DFT results

## AgAuInAlTe₄ (I4̄), temperature: 300
Boltzmann equation in r2SCAN+rVV10 results
mean relative spectral width of the phonon modes at 300 K from Boltzmann transport theory at the r²SCAN level: 10.00 %